DFT results

formula  symmetry  system  method  remark  result
fcc Au  -  +1.2% strain applied along the [110] axis  HSEsol  -  average DOS within approximately ±0.2 eV of the Fermi level 0.232 states/eV per atom; average Fermi velocity 16.48 10⁵ m/s
Mg₄Sn₃  #71  P = 1 GPa  HISS  -  average DOS within approximately ±0.2 eV of the Fermi level 0.298 states/eV per atom
Ti5Al  Cmmm  -0.8% biaxial strain in the (001) plane  PBEsol  doubtful: the average over energy may be far from the value at the Fermi level itself, and can even change the other way  average DOS within approximately ±0.2 eV of the Fermi level 1.261 states/eV per atom
Al₂Mo₄Nb₃  #164  -1.5% strain applied along the [11̄00] axis  TASK  -  average DOS within approximately ±0.2 eV of the Fermi level 0.540 states/eV per atom
GaSbSeTe₂  #160  P = 1 GPa  rev-vdW-DF2  -  average DOS within approximately ±0.2 eV of the Fermi level 0.204 states/eV per atom
CaPd₂Pt  #123  -  MS-PBEl  -  average DOS within approximately ±0.2 eV of the Fermi level 0.912 states/eV per atom; average Fermi velocity 3.466 10⁵ m/s
CoPd2PtTe6  R-3  at 2 GPa  SOGGA  doubtful  average DOS within approximately ±0.2 eV of the Fermi level 0.463 states/eV per atom
CuNi₂Sn  #123  keeping the Pd₂CuSn lattice  r²SCAN  -  average DOS within approximately ±0.2 eV of the Fermi level 0.594 states/eV per atom; average Fermi velocity 4.471 10⁵ m/s; VRH shear modulus G 33.95 GPa; Hill Young's modulus E_H 86.21 GPa; elastic tensor component C11 101.2 GPa; elastic tensor component C12 41.69 GPa
V2ReS6  Cm  +0.75% uniaxial strain along [010]  rVV10  -  average DOS within approximately ±0.2 eV of the Fermi level 0.468 states/eV per atom; strain energy 0.512 meV/atom; σ (uniaxial, tension positive) 1.290 GPa
Fe₂O₄Yb  #166  -  SOGGA11  4f moments left out  average DOS within approximately ±0.2 eV of the Fermi level 0.848 states/eV per atom; degree of spin polarisation around E_F -44.86 %; maximum atom-resolved spin moment 3.265 μ_B
Ge₂HfRu₂  #139  -  rVV10  -  average DOS within approximately ±0.2 eV of the Fermi level 0.374 states/eV per atom
In₂Mg₂PdPtZr₂  #115  -  LDA  -  average DOS within approximately ±0.2 eV of the Fermi level 0.378 states/eV per atom
SnV  #198  keeping the VGe lattice  r²SCAN  -  average DOS within approximately ±0.2 eV of the Fermi level 0.485 states/eV per atom; VRH shear modulus G 79.19 GPa; Hill Young's modulus E_H 219.5 GPa; elastic tensor component C11 441.2 GPa; elastic tensor component C12 261.6 GPa; elastic tensor component C44 72.82 GPa
InPd₆  #148  -  r²SCAN+D3(BJ)  -  average DOS within approximately ±0.2 eV of the Fermi level 0.831 states/eV per atom
NbNi₂  #227  -  LAK  -  average DOS within approximately ±0.2 eV of the Fermi level 1.660 states/eV per atom
IrRu₃Zr₂  #166  -  r²SCAN  doubtful: the average over energy may be far from the value at the Fermi level itself, and can even change the other way  average DOS within approximately ±0.2 eV of the Fermi level 1.066 states/eV per atom
AgLi₈  #139  -  r²SCAN-L  -  average DOS within approximately ±0.2 eV of the Fermi level 0.451 states/eV per atom
In₂OSi  #122  -  r²SCAN  -  average DOS within approximately ±0.2 eV of the Fermi level 0.086 states/eV per atom
CoPt₂Sc₃  #123  P = 4 GPa  PBEsol  -  average DOS within approximately ±0.2 eV of the Fermi level 0.607 states/eV per atom; degree of spin polarisation around E_F -5.60 %
FePd₄Si₂  #166  keeping the FeRh₄Si₂ lattice  PBEsol  -  average DOS within approximately ±0.2 eV of the Fermi level 0.658 states/eV per atom; degree of spin polarisation around E_F -49.71 %; maximum atom-resolved spin moment 2.568 μ_B; MCA energy (positive for easy-axis anisotropy) 0.096 meV/atom; K_MCA (> 0 for an easy axis) 1.139 MJ/m³; orbital magnetic moment of the most magnetic element 0.114 μ_B
CuMgRuZn  #47  biaxial ε_∥ = +3.6%, (001) plane  LDA  -  average DOS within approximately ±0.2 eV of the Fermi level 0.525 states/eV per atom; average Fermi velocity 3.733 10⁵ m/s; strain energy 25.39 meV/atom; average in-plane stress (tensile positive) 7.961 GPa
Ag₂CaGe₂  #139  -  SCAN  -  average DOS within approximately ±0.2 eV of the Fermi level 0.289 states/eV per atom
AgMg₃Y₄  #123  -  HSEsol  -  average DOS within approximately ±0.2 eV of the Fermi level 0.709 states/eV per atom
Ag₇Cu  #225  (100) biaxial strain, ε_∥ = +2%, ε_⊥ = 0  PBEsol  -  average DOS within approximately ±0.2 eV of the Fermi level 0.278 states/eV per atom; strain energy 10.19 meV/atom; average in-plane stress (tensile positive) 4.951 GPa
FeMoV₆  #123  -  WC  -  average DOS within approximately ±0.2 eV of the Fermi level 0.998 states/eV per atom
SmFe2C2  I4/mmm  +3% biaxial strain in the (100) plane  optB86b-vdW+U+SOC  -  average DOS within approximately ±0.2 eV of the Fermi level 0.818 states/eV per atom; maximum atom-resolved spin moment 5.611 μ_B; maximum on-site orbital magnetic moment (absolute value) 0.803 μ_B
In3Ba2SrAsSb2  Amm2  -  PBEsol+D3(BJ)  -  average DOS within approximately ±0.2 eV of the Fermi level 0.451 states/eV per atom
ordered Hf₁.₅Ti₀.₅Au₃  #38  -  r²SCAN+rVV10  -  average DOS within approximately ±0.2 eV of the Fermi level 0.511 states/eV per atom; degree of spin polarisation around E_F -1.32 %; maximum atom-resolved spin moment 1.019 μ_B
AlAuNd  #189  keeping the NdCuAl lattice  r²SCAN  doubtful  average DOS within approximately ±0.2 eV of the Fermi level 0.834 states/eV per atom
AgCu7  Fm-3m  -  HSEsol  -  average DOS within approximately ±0.2 eV of the Fermi level 0.234 states/eV per atom
Co₂Fe₄NiPd  #99  P = 6 GPa  LDA  -  average DOS within approximately ±0.2 eV of the Fermi level 0.971 states/eV per atom; degree of spin polarisation around E_F -66.82 %; maximum atom-resolved spin moment 2.712 μ_B
D019 Fe3Ga  P63/mmc  -3% biaxial strain in the (0001) plane  r²SCAN  doubtful: the average over energy may be far from the value at the Fermi level itself, and can even change the other way  average DOS within approximately ±0.2 eV of the Fermi level 0.438 states/eV per atom